[TASK on r²SCAN geometries] Si3Ge (P-4m2) with a substitutional Te concentration of 7.5×10²⁰/cm³ (6.25% of Ge lattice sites), ordered alloy, neutral dopants in a periodic supercell, undoped r2SCAN lattice parameters, without SOC (remark: the same calculation in HSE06 missed its lab check): calculated change in the band gap (undoped host with as many electrons in jellium) = -0.044 eV
[HSEsol] ZnGaInO4 in P2/m, complex formed by substitutional Sn on the In site and a Ga monovacancy, ordered cation sublattice, most stable configuration taken separately for each charge state (remark: the supercell may bias an open shell's anisotropy; not checked against measurements): slope of the formation energy with tensile biaxial strain in the (001) plane (charge -1, Fermi level at the valence band top) = -91 meV/%, slope of the formation energy with tensile strain under uniaxial stress along [100] (charge -1, Fermi level at the valence band top) = -12 meV/%
[RPBE ΔSCF on r²SCAN+rVV10 geometries] Mo(110) with one threefold-site O atom per two top-layer Mo atoms (2×1 periodicity), surface Mo atom (bonded to O and 10 Mo, and to 2 C of the adsorbate; 0.9 Å below the adsorbate-free surface's top heavy atom) beside intact adsorbed tricarbonyl(1,3-cyclohexadiene)ruthenium, θ = 0.89 nm⁻² (remark: its lab check passed, but had no case like this; at best metastable, as a reacted form is lower): core-level Mo 3d5/2 binding energy (from the Fermi level, calibrated to one measured line) = 228.35 eV, core-level Mo 3d5/2 binding-energy shift (relative to the substrate's own line) = 0.45 eV
[harmonic transition-state theory on r²SCAN+rVV10//rev-vdW-DF2] N2* → 2 N* on Ru(10-11) (remark: the same calculation in rev-vdW-DF2 missed its lab check on barriers): log10 of the forward rate constant in s⁻¹ (200 °C) = 3.8, log10 of the forward rate constant in s⁻¹ (300 °C) = 5.4, log10 of the forward rate constant in s⁻¹ (400 °C) = 6.6, log10 of the backward rate constant in s⁻¹ (300 °C, per site at unit coverages) = -8.9, log10 of the reaction probability per collision from the gas (300 °C) = -2.0
[r²SCAN ΔSCF on HSE06 geometries] a-SiO2-coated a-InGaZnO4, Zn atom (bonded to 4 O at 1.92 to 2.00 Å; 2.4 Å from the defect's centre; 0.4 Å into the amorphous InGaZnO4 from the interface) at an O vacancy with added 2 H (charge +2; 1.0 Å into the amorphous SiO2 from the interface) in a stack (remark: atoms' shifts narrowly missed their lab check; one small model of the interface; includes a wider rearrangement of the stack): core-level Zn 2p binding-energy shift (relative to the mean line inside the amorphous InGaZnO4 without the defect) = 0.58 eV
[harmonic transition-state theory on optB88-vdW//rev-vdW-DF2] the reaction PO* → O* + P* on Si-terminated NbSi2(10-12) (remark: the same calculation in rev-vdW-DF2 missed its lab check on barriers; the surface itself rearranges): log10 of the backward rate constant in s⁻¹ (300 °C, per site at unit coverages) = -2.5
[r²SCAN+rVV10] one H2 molecule on free-standing pristine hexagonal bilayer SiO2, in its physisorption well: largest displacement of an atom of the sheet = 0.03 Å, net spin moment = 0.00 μB
[HSE06-D3(BJ)//r²SCAN+rVV10] a-HfO2 with a surface OH coverage of 6.7 per nm², reaction O-H* + Ru(EtCp)2 → O-Ru(EtCp)* + EtCpH (Ru(EtCp)2 = bis(ethylcyclopentadienyl)ruthenium) at a full inhibitor layer of bis(dimethylamino)dimethylsilane (bound by SiMe2(NMe2)2 + H* → SiC4H12N* + C2H7N; 1.7 per nm²), in-plane cell area 1.19 nm² (remark: not checked against measurements; a surface atom is drawn up, over an unknown barrier; one patch of a glass that a learned potential made; the separated products may be too high): reaction energy (from the separated reactants to the separated products) = 3.36 eV
[ωB97M-V/SMD//B3LYP-D4] oxidative attack of aqueous HO2⁻ on the Ge–Si bond of the GeF3–SiH3 cluster model of SiGe, 1 M etchant, +3 explicit H2O, multi-step oxidation (remark: this method missed its lab check): Gibbs energy of the reactant complex relative to the separated reactants (25 °C) = 24.1 kJ/mol, Gibbs energy of the intermediate relative to the separated reactants (with the bond broken and nothing in its place, 25 °C) = -142.6 kJ/mol, Gibbs energy of the second transition state relative to the separated reactants (Ge-O forms and O-O breaks, 25 °C) = -64.4 kJ/mol, Gibbs energy of the product complex relative to the separated reactants (25 °C) = -518.8 kJ/mol
[LDA on r²SCAN+rVV10 geometries] Sc-doped 180° (010) domain wall (Sc on the Hf site) in the polar orthorhombic Pca2_1 phase of HfO2, tetragonal order retained and polar layers in registry across the DW, defect charge -1, site (0, 0, 0) of the nonpolar reference cell, 1 defect/53 Å² of DW, DW propagation by intra-tetrahedral O displacement (remark: not checked against measurements; uncorrected for its images' field, which can attract the wall): barrier for the wall to step through the defect (easier direction) = 0.149 eV, barrier for the wall to step through the defect (harder direction) = 0.255 eV, highest overall climb for the wall to pass the defect (easier direction) = 0.399 eV, highest overall climb for the wall to pass the defect (harder direction) = 0.401 eV
[r2SCAN meta-GGA] F interstitial in an amorphous In-Zn mixed oxide (In:Zn = 5:1 by moles of metal), -1 charge state, F as fluoride coordinated to two In atoms at 2.11 and 2.12 Å (remark: a learned potential made the glass): highest harmonic wavenumber of the defect's atoms, with the host held = 471 cm-1, Bader charge of that F = -0.80 e
[DD-PBE0 on HSE06 geometries] diamond cubic Si, complex formed by a C interstitial defect and a N interstitial defect, charge 0, spin 1/2, about Cs symmetry, nucleus: Si with 4 Si at 2.33 to 2.36 Å, 5.14 Å from the atom with the most spin, mean of 2 alike (remark: the isotropic part lacks core polarization): isotropic ²⁹Si hyperfine coupling a = -15.2 MHz, axial ²⁹Si hyperfine coupling b (A∥ = a + 2b) = -1.88 MHz
[B2GP-PLYP-D3(BJ)//ωB97X-D3(BJ)] the gas-phase dissociative ionization e⁻ + ZnFBr → ZnF + Br⁺ + 2 e⁻ (remark: not checked against measurements): thermochemical threshold energy at 0 K = 15.46 eV
[PBE0-D3(BJ) on r²SCAN+rVV10 geometries] a-Hf2Si2O5N2, reaction Si-N + HF → Si-F + H-N of one molecule with one Si-N bond, minimum over the sampled bonds of this type (remark: the same calculation in r2SCAN+rVV10 missed its lab check on reaction energies; a learned potential made the glass; the search is unsure in glasses with a metal): reaction energy (from the free gas and the empty glass, negative if favourable) = -2.47 eV
[RPBE//rev-vdW-DF2] the reaction acac* → CH3C(O)CHC(CH2)O* + H* on Co(0001), acac: acetylacetonate: activation barrier from the adsorbed reactant = 1.02 eV
[harmonic transition-state theory on RPBE//rev-vdW-DF2] Ir(211) surface step from IrO(acac)* to Ir(acac)* + O*, acac: acetylacetonate (remark: the barrier may be too low, as DFT didn't follow the whole path): log10 of the forward rate constant in s⁻¹ (200 °C) = 7.1, log10 of the forward rate constant in s⁻¹ (300 °C) = 8.1, log10 of the forward rate constant in s⁻¹ (400 °C) = 8.9, log10 of the backward rate constant in s⁻¹ (300 °C, per site at unit coverages) = 2.9
[DFT (PBEsol)] Si adatom on the Lu-terminated (010) surface of CrB-type LuSi, ideal bulk truncation, energetically most favorable termination (remark: not checked against measurements; this ideal face wouldn't be stable in equilibrium): effective formation energy (against the bulk, stoichiometric crystal at 300 °C) = -0.30 eV
[r2SCAN meta-GGA] amorphous In-Ga-Zn oxide (In:Ga:Zn = 2:1:2), O atom (bonded to 3 In and 1 Ga; 2.80 Å from the defect) at interstitial H (charge -1; as a hydroxyl; nearest metals Ga at 2.3 Å, In at 2.4 Å, In at 2.6 Å, Zn at 2.7 Å and In at 2.9 Å) (remark: not checked against measurements; a learned potential made the glass; metals trap two of the electrons, and in HSE06 such forms are almost never as stable as charge +1; without the cell's charged background, about 0.2 eV higher per unit of positive charge; with the core hole its sign may differ): initial-state O 1s binding-energy shift (relative to its element's mean in the defect-free film) = -0.17 eV, initial-state O 1s binding-energy shift (relative to the same atom without the defect) = -0.34 eV
[HSE06-D3(BJ)//r²SCAN+rVV10] adsorbate-free GaAs(001)-β2(2×4), reaction GaCH3(g) → GaCH3* (adsorption of a growth species), in-plane supercell area 2.55 nm² (remark: not checked against measurements; includes a rearrangement of the surface): adsorption energy (negative if bound) = -2.83 eV
[a collision-limit estimate on PBE0-D3(BJ)] gas-phase reaction Ca(mmp)2 → Ca(mmp) + mmp, mmp: 1-methoxy-2-methyl-2-propoxo (remark: not checked against measurements): log10 of an upper bound on the high-pressure rate constant in s⁻¹ (200 °C) = -27.7, log10 of an upper bound on the high-pressure rate constant in s⁻¹ (300 °C) = -19.2, log10 of an upper bound on the high-pressure rate constant in s⁻¹ (400 °C) = -13.3
[optB88-vdW//r²SCAN+rVV10] bare W(110) surface, reaction Zr(NMe2)4 → C8H23N4Zr* + H* (by C-H scission; Zr(NMe2)4 = tetrakis(dimethylamido)zirconium) at a full inhibitor layer of (dimethylamino)trimethylsilane (bound by SiMe3(NMe2) → SiC5H14N* + ½ H2; 2.0 per nm²), in-plane cell area 1.48 nm² (remark: not checked against measurements; a product has no bond to the surface, and might desorb; the inhibitors move aside, over an unknown barrier): reaction energy (from the separated reactants to the adsorbed products) = -0.01 eV
[rev-vdW-DF2] CH2N(CH2)NH2* dissociation into CH2NCH2* and NH2* on Cu(111): N-N distance in the transition state (breaking bond) = 2.07 Å, magnitude of the transition state's imaginary frequency (rigid slab) = 317 cm-1, net Bader charge on the adsorbate in the transition state = -0.38 e, zero-point correction to the forward barrier = -0.18 eV
[a collision-limit estimate on CCSD(T)//PBE0-D3(BJ)] gas-phase reaction BH2(SiMe3) → BH2 + SiMe3 (remark: not checked against measurements): log10 of an upper bound on the high-pressure rate constant in s⁻¹ (200 °C) = -22.0, log10 of an upper bound on the high-pressure rate constant in s⁻¹ (300 °C) = -15.1, log10 of an upper bound on the high-pressure rate constant in s⁻¹ (400 °C) = -10.2
[B2GP-PLYP-D3(BJ)//ωB97X-D3(BJ)] electron-impact cracking of SFBr gas to SF⁺ + Br + 2e⁻ (remark: not checked against measurements): thermochemical threshold energy at 0 K = 12.25 eV